1. U₃Pt₃Sb₄ (I-43d): r2SCAN meta-GGA maximum integrated spin magnetization within an atomic sphere 2.14 μB, avg. spin splitting (VBM − 1 eV to VBM) 0.019 eV, average spin splitting in the lowest 1 eV of unoccupied states 0.015 eV, min E(other magnetic orders) − min E(altermagnetic orders) 0.2 meV per magnetic atom
2. La₂Ru₃IrGe₄ (P-4m2): r2SCAN meta-GGA nearest-neighbour bond length d(Ru–Ge) 2.43 Å, nearest-neighbour bond length d(Ir–Ge) 2.46 Å, nearest-neighbour bond length d(La–Ru) 3.31 Å
3. V₂MoPt (P4/mmm): r2SCAN meta-GGA magnitude of the spin contribution to the vanadium magnetic moment in the presence of SOC 1.06 μB, magnitude of the spin contribution to the molybdenum magnetic moment in the presence of SOC 0.62 μB, magnitude of the spin contribution to the platinum magnetic moment in the presence of SOC 0.14 μB, net spin moment with SOC 1.75 μB per formula unit
4. Y₂CdF₈ (C2/m): r2SCAN meta-GGA r2SCAN-calculated gap in the absence of spin-orbit effects 6.05 eV
5. Ti₃Rh₂Pd₃ (P-62m): r2SCAN meta-GGA Fermi-level density of states 0.87 per eV per atom
6. Cs₂ScPuBr₆ (Fm-3m): r2SCAN+rVV10 nearest-neighbour bond length d(Sc–Br) 2.70 Å, nearest-neighbour bond length d(Pu–Br) 2.92 Å, nearest-neighbour bond length d(Cs–Br) 3.97 Å
7. La₂AlTe (Cmcm): r2SCAN+rVV10 elastic shear modulus 29.8 GPa, modulus of elasticity 75.7 GPa, Poisson's ratio σ 0.27, volumetric mass density 5.60 g/cm^3, hydrostatic bulk modulus 54.7 GPa, universal elastic anisotropy index 1.4
8. FeAu₂ (I4/mmm): r2SCAN meta-GGA average interband contribution to Im(ε) in the 800–2500 nm range 49
9. BaZn₂Al₄ (Cmmm): r2SCAN meta-GGA second-order elastic constant C44 52.2 GPa, second-order elastic constant C55 34.3 GPa, second-order elastic constant C66 50.0 GPa
10. Zr₂Co₃Al (P6₃/mmc): r2SCAN meta-GGA (remark: metallic, and in good metals electrons carry most of the heat) Pugh's ratio B/G 2.57, longitudinal wave speed c_L 5.25 km s⁻¹, transverse sound velocity 2.66 km s⁻¹, average sound speed v_avg 2.98 km s⁻¹, Debye characteristic temperature 364 K, minimum lattice thermal conductivity κ_min 0.99 W/m·K
11. Y₂Pd₃CuSn₄ (P-4m2): r2SCAN meta-GGA average Bader volume of Y 17.7 Å^3, average Bader volume of Pd 23.2 Å^3, average Bader volume of Cu 16.4 Å^3, average Bader volume of Sn 22.9 Å^3
12. Ca2Pt4Ga3Bi (P-4m2): r2SCAN meta-GGA absorptive part of the interband relative permittivity at 0.5 eV 61, absorptive part of the interband relative permittivity at 0.75 eV 59, absorptive part of the interband relative permittivity at 1 eV 44, absorptive part of the interband relative permittivity at 1.25 eV 35, absorptive part of the interband relative permittivity at 1.5 eV 33, absorptive part of the interband relative permittivity at 2 eV 18
13. C₁₁H₁₆N₂O₄S (P2₁): r2SCAN+rVV10 heat of formation -0.3 eV/atom
14. Cr₄OF₁₁ (P-1): r2SCAN+U average Bader charge of Cr 2.12 e, average Bader charge of O -0.81 e, average Bader charge of F -0.70 e
15. Y3Ru2Zn4 (C2/m): r2SCAN meta-GGA average Bader volume of Y 15.9 Å^3, average Bader volume of Ru 24.5 Å^3, average Bader volume of Zn 19.3 Å^3
16. Ti₆ON₂ (P-31m): r2SCAN meta-GGA average Bader volume of Ti 12.9 Å^3, average Bader volume of O 10.1 Å^3, average Bader volume of N 11.4 Å^3
17. Cu₃Ag (P4/nmm): r2SCAN meta-GGA elastic shear modulus 27.9 GPa, modulus of elasticity 78.6 GPa, Poisson's ratio σ 0.41, volumetric mass density 9.58 g/cm^3, hydrostatic bulk modulus 140 GPa, universal elastic anisotropy index 26
18. RbSrInBr₆ (P-31c): r2SCAN+rVV10 n(Rb 4p) per atom summed over filled states 6.0, Rb 4p-band center vs. VBM (occupied states) -8.78 eV, n(In 5s) per atom summed over filled states 0.9, In 5s-band center vs. VBM (occupied states) -5.18 eV, n(In 5p) per atom summed over filled states 1.5, n(Br 4p) per atom summed over filled states 5.6
19. BaSrZn2Si2 (P-3m1): r2SCAN meta-GGA (remark: metallic, and in good metals electrons carry most of the heat) Pugh's ratio B/G 1.33, longitudinal wave speed c_L 4.79 km s⁻¹, transverse sound velocity 2.94 km s⁻¹, average sound speed v_avg 3.24 km s⁻¹, Debye characteristic temperature 328 K, minimum lattice thermal conductivity κ_min 0.69 W/m·K
20. BaCuIn4 (Cmcm): r2SCAN meta-GGA resistivity–mean free path product along the worst axis 23.2 ×10⁻¹⁶ Ω m²
21. Ag₃Br₂Cl (P3m1): r2SCAN+rVV10 n(Ag 4d) per atom summed over filled states 9.9, Ag 4d-band center vs. VBM (occupied states) -2.36 eV, n(Br 4p) per atom summed over filled states 5.6, Br 4p-band center vs. VBM (occupied states) -2.94 eV, n(Cl 3p) per atom summed over filled states 5.6, Cl 3p-band center vs. VBM (occupied states) -3.58 eV
22. Sn₂(SO₄)₃ (P-1): r2SCAN meta-GGA bulk modulus K 32 GPa
23. MgIn₂Ge (P4/mmm): r2SCAN meta-GGA heat of formation 0.0 eV/atom
24. YMg3Pd12 (P4/mmm): r2SCAN meta-GGA absorptive part of the interband relative permittivity at 0.5 eV 80, absorptive part of the interband relative permittivity at 0.75 eV 40, absorptive part of the interband relative permittivity at 1 eV 23, absorptive part of the interband relative permittivity at 1.25 eV 18, absorptive part of the interband relative permittivity at 1.5 eV 17, absorptive part of the interband relative permittivity at 2 eV 17
25. C15 ScAl2 (Fd-3m): r2SCAN meta-GGA volume-normalized absorption cross section of a small nanosphere in water (400–700 nm) 14 μm²/μm³, volume-normalized absorption cross section of a small nanosphere in water (700–1350 nm) 3.7 μm²/μm³
26. Ga₂Se₂S (Cc): r2SCAN shifted to the HSE06 gap refractive index in the long-wavelength limit 2.53, high-frequency relative permittivity 6.42, n(589 nm) 2.76, static electronic birefringence 0.069, birefringence value (Δn) at λ = 589 nm 0.126, E_onset (direct absorption, α = 1/μm) 2.15 eV
27. Zr₃Rh₂PdIn₂Al (Amm2): r2SCAN meta-GGA absorptive part of the interband relative permittivity at 3 eV 15, absorptive part of the interband relative permittivity at 5 eV 10
28. Sr₂AgIn₂ (Amm2): r2SCAN meta-GGA resistivity–mean free path product along the worst axis 40.7 ×10⁻¹⁶ Ω m²
29. Cs₂RaAm₂O₇ (I4/mmm): HSE06 hybrid DFT calculated electronic band gap 2.8 eV
30. W₃MoTe₂Se₄S₂ (P3m1): r2SCAN+rVV10 elastic shear modulus 36.2 GPa, modulus of elasticity 88.1 GPa, Poisson's ratio σ 0.22, volumetric mass density 8.41 g/cm^3, hydrostatic bulk modulus 40.1 GPa, universal elastic anisotropy index 3.8
31. C₁₆H₃₆Ag₂N₈O₈ (P-1): r2SCAN+rVV10 Pugh's ratio B/G 2.50, longitudinal wave speed c_L 3.72 km s⁻¹, transverse sound velocity 1.90 km s⁻¹, average sound speed v_avg 2.13 km s⁻¹, Debye characteristic temperature 317 K, minimum lattice thermal conductivity κ_min 1.0 W/m·K
32. Cs₂RbOCl (Cmcm): r2SCAN+rVV10 electric field gradient V_zz at Cl 1.05 ×10²¹ V/m², asymmetry parameter η of the Cl EFG tensor 0.61, absolute value of the nuclear quadrupole coupling constant of chlorine 2.07 MHz, highest-frequency Cl NQR line 1.10 MHz